First-principles data

| Formula | Space group | Case | Theory | Remark | Ionization potential [eV] |
|---|---|---|---|---|---|
| Cd3Hg2S2Te3 | R3m | (11-20) surface, 4.4 Å film | vdW-DF2 | - | 5.44 |
| V2MgCl6 | C2/m, no. 12 | 2D sheet, number of layers: 2 | r²SCAN | not the ground state | 5.32 |
| antifluorite Mg2C (111) | - | 9.4 Å slab | HSE12s | - | 3.19 |
| Cd2HgS2Se | Cmc21 | (100) surface, 12.6 Å film | PBEsol | - | 5.75 |